{"formula": "intermetallic IrAl", "sg": "P3m1, trigonal", "case": "neutral carbon at an interstitial site, under -3% of biaxial strain in the (0001) plane, 32-atom cell", "xc": "DFT (LDA)", "density of states within about 0.4 eV of the Fermi energy [states/eV per atom]": 0.466}
{"formula": "Si₃C", "sg": "Imm2, orthorhombic", "case": "(110) surface, 6.5 Å film", "xc": "DFT-r2SCAN", "density of states within about 0.2 eV of the Fermi energy [states/eV per atom]": 0.244}
{"formula": "ordered Ta₀.₇₅Nb₀.₂₅C", "sg": "Pm3̄m, cubic", "xc": "DFT-PBEsol", "remark": "doubtful", "density of states within about 0.4 eV of the Fermi energy [states/eV per atom]": 0.322}
{"formula": "MnRhP₄ (manganese rhodium phosphide)", "sg": "P2/m, monoclinic", "case": "(110) surface, 9.7 Å film", "xc": "PBE+rVV10L", "remark": "doubtful: it includes the strain energy of another functional's geometry", "surface energy σ [J/m^2]": 1.62}